Simulation summary

Crystal	Space group	System	Functional	⟨vF⟩ [×10⁵ m/s]
CaCo2Si2	I4/mmm	r2SCAN structure	HSE06 hybrid DFT	7.70